{"formula": "Mg5Au4Zn2", "sg": "C2/m", "xc": "r2SCAN", "permittivity at 633 nm (ε1)": -15, "permittivity at 633 nm (ε2)": 20}